Compound  System  Method  Remark  Result
O2 as a molecular interstitial in an amorphous oxide with cation composition In:Zn = 2:1  at a site beside a void where it rests at charge 0 as a triplet O2 molecule, with O bonded to Zn at 2.20 Å, and O bonded to Zn at 2.22 Å, Fermi level at the conduction band minimum, against O2 gas  HSE06 (relaxed in HSE06)  a learned potential made the glass; not checked against measurements, and a related check on crystals missed; without dispersion; one site in one model  formation energy (charge 0) 1.40 eV; formation energy (charge -2) -0.13 eV
Al(CH3)F on W(110)  -  rev-vdW-DF2  this method missed its lab check; some starts fell apart, so it may be short-lived  formation energy (against Al(s), CH4(g), HF(g) and H2(g)) -2.20 eV
SiBrCl on the Si/Ti-terminated C54 TiSi2(131) surface (a < b < c setting)  -  r2SCAN+rVV10//rev-vdW-DF2  the same calculation in rev-vdW-DF2 missed its lab check; some starts fell apart, so it may be short-lived  formation energy (against HCl(g), SiH4(g), HBr(g) and H2(g)) -3.91 eV
acac adsorbed on Co/Si-terminated CoSi(100)  acac: acetylacetonate  RPBE//rev-vdW-DF2  the same calculation in rev-vdW-DF2 missed its lab check  formation energy (against CH4(g), H2O(g) and H2(g)) 5.94 eV
fluorine interstitial (F_i) in a-In-Ga-Zn-O with In:Ga:Zn = 2:1:2  site where it relaxes to a fluoride ion in the -1 charge state, F coordinated to Zn (1.97 Å) and In (2.32 Å), Fermi level at the CBM, relative to ½F2  r2SCAN meta-GGA  a learned potential made the glass; not checked against measurements; one site in one model  formation energy (charge -1) -3.02 eV
adsorbed H atom on O-precovered Ru(10-15), O precoverage 11.8 × 10¹⁴ cm⁻²  1.35 nm² surface supercell  r2SCAN+rVV10//rev-vdW-DF2  the same calculation in rev-vdW-DF2 missed its lab check on clean surfaces; the search may have missed a lower arrangement of the layer  formation energy (against H2(g)) -0.18 eV; change in adsorption energy from the clean surface (positive if weaker) 0.58 eV
atomic C adsorbed on Ir(111) precovered with 3.9 O per nm²  1.03 nm² cell  optB88-vdW//rev-vdW-DF2  the same calculation in rev-vdW-DF2 missed its lab check on clean surfaces  formation energy (against CH4(g) and H2(g)) 1.79 eV; change in adsorption energy from the clean surface (positive if weaker) 0.34 eV
H2 interstitial in melt-quenched amorphous InGaZnO4 (quench rate: 3 K/ps)  avg. of sites next to voids, EC − EF = 0, ref. H2(g)  HSE06 hybrid DFT  a learned potential made the glass; not checked against measurements  formation energy (charge 0, where H2 stays whole) 0.29 eV